First-principles data

crystal  space group  case  observed  functional  calculated bandgap energy [eV]
Co8B3C  No. 89  -  -  vdW-DF2  0.00
Sn2Rh  No. 140  +2% equibiaxial strain in (001)  unstrained Sn2Rh (C16, I4/mcm): band gap 0 eV (a metal, no gap)  HISS  0.00
Pt2RbSe3  No. 166  at the lattice parameters of CsPt2Se3  -  r²SCANh  1.81
ordered SrS0.2Se0.8  No. 139  1 GPa  -  AK13  3.88
Ga3PtY3Si2  No. 189  -  -  optB88-vdW  0.00
YLaO2Te  No. 107  -  -  HSE06  2.26
AlB2N3  I-4m2  at 12 GPa  -  WC  3.14
ordered HgSi0.5Ge0.5P2  No. 82  -  -  SCAN0  2.38
In4Al2PSb5  P3m1  -1.5% biaxial strain in the (0001) plane  -  WC  0.00
Cd2ZnBeS2Se2  No. 6  -  -  evGW0@r²SCAN  2.95
Ge2LaNbO6  No. 146  -  -  rVV10  2.55
TiIrZnAl  F-43m  -  -  SCAN  0.39
TlHTe  P-1  -  -  HISS  1.10
Zn4Cd3Se7  No. 146  -  -  DD-PBE0  1.88
ordered Ga0.4Al0.6As0.4Sb0.6  No. 160  1.5 GPa  -  HSE12s  1.17
NiPtAl2  P4/mmm  +1.6% uniaxial strain along [001]  -  r²SCAN  0.00